DFT results

Q: What does r2SCAN meta-GGA give for Sc13Ni2 (P-1)?
A: The atomic volume is 22.5 Å^3/atom.